According to r2SCAN+rVV10, an M-phase (P21/c) ZrO2 (-111) film with 6 layers of metal ions and vacuum on both sides (bare slab, 2 Sc_Zr + 1 V_O per 44 Å² cell, Sc in the 2nd cation layer) (remark: this method missed its lab check; includes a move of the O vacancy to the surface) has an energy of segregation from the centre of the film (negative if favourable) of -0.366 eV per Sc.